Q: What does DFT-r2SCAN give for a (110)-oriented surface of V4Fe5Ga (space group P4/mmm) (t_film = 6.0 Å) (remark: doubtful: it includes the strain energy of another functional's geometry)?
A: The surface energy is 2.30 J/m^2.

Task: estimate the vdW-DF-cx result for a (11-20)-oriented surface of CsSnSbBr6 (space group P312) (t_film = 3.7 Å).
Answer: IP 6.05 eV

Task: estimate the DFT-r2SCAN result for the neutral point defect V(Zn) (site 1 of 2) in BaSrZn2 (space group R3m) (28-atom host supercell, chemical potentials taken from the elemental phases).
Answer: formation energy 0.88 eV

Q: What does r²SCAN+rVV10 give for the neutral point defect V(Pt) in a sheet of MnPt2Se6 (calculated in a cell of 27 atoms) (remark: doubtful)?
A: The IP is 5.42 eV.